Simulation summary

Crystal; Space group; Case; Method; Result
Pt₃Au intermetallic; Pm3̄m, cubic; substitutional Co impurity at the Au site, 1 out of 8; DFT (PBEsol); "density of states within about 0.4 eV of the Fermi energy 1.101 states/eV per atom; spin polarisation near the Fermi level -11.77 %; total spin moment per cell 3.371 μ_B; maximum spin magnetic moment on a single atom 2.113 μ_B"
Zr₂Cu₂Zn intermetallic; P4/mbm, tetragonal; neutral vacant Zr site, 30 atoms/cell; DFT (PBEsol); density of states within about 0.4 eV of the Fermi energy 0.929 states/eV per atom